Q: What does HSE06 give for a substitutional Fe impurity at the Ti site (Fe(Ti)) in anatase titania (#141) (charge +2, spin 2, about Cs symmetry, nucleus: Ti with 6 O at 1.89 to 2.03 Å, 3.02 Å from the atom with the most spin) (remark: hardly checked against measurements for such a metal; a lower, rearranged state exists)?
A: The principal ⁴⁷Ti hyperfine value (smallest in size) is -1.07 MHz, the principal ⁴⁷Ti hyperfine value (middle in size) is -1.25 MHz, the principal ⁴⁷Ti hyperfine value (largest in size) is -1.84 MHz and the core-polarization part of the isotropic ⁴⁷Ti hyperfine coupling is 0.02 MHz.